DFT results

Q: What does r2SCAN+rVV10 give for SnS-type monolayer SnS (at -4% biaxial strain, uniform polarization reversal at fixed lattice, at the transition state) (remark: not checked against measurements)?
A: The minimum Sn–S distance for 5-fold coordinated Sn is 2.56 Å and the distance from 5-coordinate Sn to its farthest S neighbor is 3.03 Å.